Computed values

- CaF2-type NiSi2: DFT-PBE formation enthalpy -0.34 eV per atom; vs observed: formation enthalpy = -20.7 kcal/mol, or -0.299 eV/atom (CaF2 type)
- TaNbMoP3 (space group P3m1, #156): revPBE (remark: doubtful: it includes the strain energy of another functional's geometry) formation enthalpy -0.83 eV per atom
- Si2CO6 (space group C222): PBEsol+D3(BJ) (remark: doubtful: it includes the strain energy of another functional's geometry) formation enthalpy -2.10 eV per atom
- WNbO4 (space group Cmmm, #65): revPBE formation enthalpy -2.13 eV per atom
- PrScAgZn (space group P4mm): DFT-PBEsol formation enthalpy -0.25 eV per atom
- MgPbHfTiO6 (space group F-43m, #216): DFT-r2SCAN formation enthalpy -2.76 eV per atom
- RbCsMg2F6 (space group P4/mmm, #123): DFT (LDA) (remark: doubtful: it includes the strain energy of another functional's geometry) formation enthalpy -3.46 eV per atom
- TaP (space group P-6m2, #187): PET-MAD-S 1.6 (machine-learned potential) formation enthalpy -1.01 eV per atom
- IrAuGe2 (space group Pmn21, #31): RPBE (remark: doubtful: it includes the strain energy of another functional's geometry) formation enthalpy -0.04 eV per atom
- Mg3Zn4O7 (space group R3m, #160): DFT-PBE formation enthalpy -1.95 eV per atom
- Pb2TiSiO6 (space group P4/mmm, #123): SevenNet-0 (machine-learned potential) formation enthalpy -2.08 eV per atom
- SiSn (space group Fm-3m, #225): vdW-DF-cx formation enthalpy 0.26 eV per atom
- Sr2CuCrO4 (space group P4/mmm, #123): DFT-r2SCAN (remark: not the ground state; doubtful: it includes the strain energy of another functional's geometry) formation enthalpy -2.23 eV per atom
- HfZr2AlN4 (space group Pmm2, #25): DFT-r2SCAN formation enthalpy -1.74 eV per atom
- Zr2Se3Te (space group P-3m1, #164): DFT (LDA) formation enthalpy -1.29 eV per atom
- Au2AgGe (space group Amm2): DFT-r2SCAN formation enthalpy 0.12 eV per atom